tetragonal Ca2PbGe2(110) surface in P4/mbm was studied in r²SCAN, where its vacuum work function equals 3.50 eV. Within r²SCAN, hexagonal ZnTi4N3(10-12) surface in P6_3/mmc is found to have a vacuum work function of 3.29 eV.